Q: What does TASK give for an O vacancy near the interface of Al2O3 on GaN(0001) (1.1 Å into the amorphous Al2O3 from interface 2, the N face, (000-1), of GaN against Al2O3, at a site bonded to 3 Al) (remark: one site in one model; one charge is only metastable; the glass itself may hold the carrier; the defect moves or rebonds away from this site; the same calculation in HSE06 missed its lab check)?
A: The Fermi level position above the GaN VBM where the stable charge state changes between 0 and -1 is 3.39 eV.

Task: estimate the TASK result for an unsaturated bond on a Ga atom bonded to three N atoms, close to the interface of SiO2 on GaN(1-100) (distance from interface 1 into the GaN: 0.6 Å) (remark: one site in one model; the same calculation in HSE06 failed its lab check on Si and SiC).
Answer: Fermi level position above the GaN VBM where the stable charge state changes between +1 and 0 2.35 eV

Task: estimate the HSE06 result for a near-interface Ga dangling bond with three N back-bonds at Si3N4 on both polar faces of GaN (0.6 Å into the GaN from its (0001) gallium-face interface with Si3N4 (interface 1)) (remark: one site in one model; a metastable level; this method failed its lab check on Si and SiC).
Answer: Fermi level position above the GaN VBM where the stable charge state changes between +1 and 0 2.65 eV, E_CBM(GaN) − ε(+1/0) 0.56 eV, Fermi level above the amorphous Si3N4 VBM at which charge states +1 and 0 have equal formation energy 2.12 eV and Ec − E(+1/0), amorphous Si3N4 2.33 eV

Q: What does HSE06 give for an H interstitial near the interface of pseudomorphic Al0.25Ga0.75N with GaN(0001) (z = 2.5 Å into the GaN from interface 2, GaN N face (000-1) against Al0.25Ga0.75N, coordination 1 N (q = +1) and 3 Ga (q = -1)) (remark: one site in one model; a metastable level; this method missed its lab check)?
A: The Fermi level position above the GaN VBM where the stable charge state changes between 0 and -1 is 2.01 eV, the E_CBM(GaN) − ε(0/-1) is 1.20 eV, the Fermi level position above the Al0.25Ga0.75N VBM where the stable charge state changes between 0 and -1 is 2.19 eV and the E_CBM(Al0.25Ga0.75N) − ε(0/-1) is 1.52 eV.